1. MgNiSi<sub>2</sub> [Cmcm]: r2SCAN average QTAIM atomic volume of Mg 5.5 Å^3, average QTAIM atomic volume of Ni 15.5 Å^3, average QTAIM atomic volume of Si 17.2 Å^3
2. LaIr<sub>2</sub>GaSn [P4/nmm]: r2SCAN 5p orbital population per Sn atom (occupied states) 2.7, E<sub>F</sub>-referenced center of mass of the occupied Sn 5p partial DOS -3.57 eV
3. Rb<sub>2</sub>Nd<sub>2</sub>ZrSe<sub>6</sub> [C2/m]: r2SCAN+rVV10 (remark: 4f levels left out) calculated minimum vertical gap between the valence and conduction bands 2.08 eV
4. Hf5TiIn4 [P4/mmm]: r2SCAN lightness in the CIE L*a*b* color space 75, CIELAB a* -1, b* value 2, metric chroma C*<sub>ab</sub> 2
5. Cs<sub>2</sub>KGdI<sub>6</sub> [Fm-3m]: r2SCAN+rVV10 Gd magnetic moment 7.00 μB
6. RbMnCrF<sub>6</sub> [P312]: r2SCAN+U shifted to the HSE06 gap photon energy at which the direct absorption coefficient reaches 1 μm⁻¹ 5.07 eV, calculated absorption edge offset above E<sub>g</sub> 0.03 eV, photon energy at which the direct absorption coefficient reaches 10 μm⁻¹ 5.20 eV, absorption coefficient at 589 nm from direct transitions 0.00 per μm, photovoltaic efficiency limit of a 0.5 μm film from direct optical transitions 0.0 %
7. Rh<sub>2</sub>AuIn<sub>4</sub> [R-3m]: r2SCAN 5p orbital population per In atom (occupied states) 1.8, E<sub>F</sub>-referenced center of mass of the occupied In 5p partial DOS -3.30 eV
8. Sc<sub>3</sub>Pd<sub>4</sub>Si<sub>4</sub> [Immm]: r2SCAN ρλ along the worst axis 30.1 ×10⁻¹⁶ Ω m²
9. C<sub>12</sub>H<sub>34</sub>Gd<sub>2</sub>N<sub>2</sub>O<sub>26</sub>P<sub>4</sub> [P-1]: r2SCAN+rVV10 G 16.0 GPa, modulus of elasticity 41.0 GPa, Poisson's ratio (μ) 0.28, mass per unit volume 2.39 g cm⁻³, bulk modulus 30.4 GPa, Ranganathan–Ostoja-Starzewski anisotropy index 1.2
10. Ca8Pd2Bi [C2/m]: r2SCAN g(E<sub>F</sub>) 0.56 per eV per atom
11. Tm<sub>2</sub>Mn<sub>2</sub>O<sub>7</sub> [Fd-3m]: r2SCAN+U (remark: 4f levels left out) energy above the hull (EAH) 0.0 meV atom⁻¹, mass per unit volume 7.87 g cm⁻³, net moment of the non-4f electrons 6 μB per formula unit
12. Ni<sub>4</sub>IrCu<sub>3</sub> [P2/c]: r2SCAN Ni 3d contribution to N(E<sub>F</sub>) in states per eV per Ni atom 1.08, Ir 5d contribution to N(E<sub>F</sub>) in states per eV per Ir atom 1.00, Cu 3d contribution to N(E<sub>F</sub>) in states per eV per Cu atom 0.21
13. CuPO<sub>3</sub> [R-3]: r2SCAN average volume per atom 15.4 A^3/atom
14. C<sub>17</sub>H<sub>13</sub>N [C2/c]: HSE06 calculated minimum vertical gap between the valence and conduction bands 4.07 eV, calculated electronic band gap E<sub>g</sub> with SOC included 4.07 eV
15. Pd<sub>4</sub>PtSn [Cmmm]: r2SCAN average QTAIM atomic volume of Pd 15.5 Å^3, average QTAIM atomic volume of Pt 17.8 Å^3, average QTAIM atomic volume of Sn 14.5 Å^3
16. La2Cu [I4/mmm]: r2SCAN La 5d contribution to N(E<sub>F</sub>) in states per eV per La atom 1.06, La 4f contribution to N(E<sub>F</sub>) in states per eV per La atom 0.11, Cu 3d contribution to N(E<sub>F</sub>) in states per eV per Cu atom 0.14